Simulation summary

orthorhombic GaZn3Zr2 in Pmm2, no. 25 | AM05 | density of states N(E) averaged over approximately EF ± 0.2 eV 0.517 states/eV per atom
orthorhombic Al2GaInSrBa in Imm2, no. 44 | r²SCAN | formation energy from the elements -0.4 eV per atom
monoclinic TeSe2 in C2, no. 5, +1.6% uniaxial strain along [010], other dimensions held | optB86b-vdW (remark: doubtful: it relaxed to a cell whose proportions differ from the given one's by over 8%) | strain energy per atom 0.769 meV atom⁻¹ | tension-positive uniaxial stress 0.614 GPa
monoclinic Sc3Na2RbSe6 in Cm, no. 8 | r²SCAN | calculated E_gap 1.8 eV